Calculated properties

Q: What does r2SCAN give for GeSi3 (space group C2/m, #12)?
A: The lattice constant a is 12.88 Å, the lattice constant b is 3.886 Å, the lattice constant c is 6.721 Å, the density is 3.147 g/cm³, the mean distance to the nearest neighbour is 2.361 Å and the β of the conventional cell is 100.0 °.